Calculations on a Cs₂CaCl₂I₂(100) slab (I4/mmm) (13.5 Å film) with DFT (PBEsol) yield an EA of 1.5 eV.

With r2SCAN+D3(BJ), we obtain for a sheet of ScSb5Se6Te3 (Cm) (2 layers) (remark: doubtful) an EA of 3.8 eV.